Computed values

chlorine-passivated Si(100)-2×1 surface with one chlorine atom on each dimer atom, etch step (*Si)2(*SiCl)SiCl + HCl(g) → (*Si)2SiCl2 + *SiHCl (HCl breaking the Si-Si dimer bond; doped with P; P in place of a subsurface Si, two bonds from the site), supercell cross-section 1.18 nm² by transition-state theory on HSE06-D3(BJ)//r²SCAN+rVV10 (remark: r2SCAN+rVV10 missed its lab check on barriers; a state is metallic, and so sensitive to the k-mesh; for very heavy doping, and the dopant's effect is uncertain by about 0.1 eV; its electronic state is in doubt) => log10 of the rate of crossing the barrier in s⁻¹ (from the gas at 1 Torr, per free site, 25 °C) -26.1, log10 of the rate of crossing the barrier in s⁻¹ (from the gas at 1 Torr, per free site, 250 °C) -13.6, log10 of the rate of crossing the barrier in s⁻¹ (from the gas at 1 Torr, per free site, 600 °C) -6.9, log10 of the rate constant of crossing the barrier in s⁻¹ (from the adsorbed state, 25 °C) -20.4, log10 of the rate constant of crossing the barrier in s⁻¹ (from the adsorbed state, 250 °C) -7.1
hydroxylated α-cristobalite SiO$_2$(101) with 4.9 single silanols per nm², reaction O-AlMe(OiPr)* + H → O-Al(OiPr)* + CH4 (ligand's removal by a hydrogen atom; following O-H* + AlMe2(OiPr) → O-AlMe(OiPr)* + CH4; the grafted Al is bonded to one O and one OH of the surface), periodic surface cell, 1.63 nm² by transition-state theory on ωB97M-V//r²SCAN+rVV10 (remark: not checked against measurements) => log10 of the rate of crossing the barrier in s⁻¹ (from the gas at 1 Torr, per free site, 100 °C) -11.4, log10 of the rate of crossing the barrier in s⁻¹ (from the gas at 1 Torr, per free site, 200 °C) -8.1, log10 of the rate of crossing the barrier in s⁻¹ (from the gas at 1 Torr, per free site, 300 °C) -6.0, log10 of the rate of crossing the barrier in s⁻¹ (from the gas at 1 Torr, per free site, 400 °C) -4.5